Calculations on chalcopyrite zinc tin nitride with evGW0@r2SCAN yield a calculated direct band gap of 0.972 eV.
Calculations on SrCa2P2 in P-3m1 with PBEsol yield a calculated direct band gap of 1.844 eV.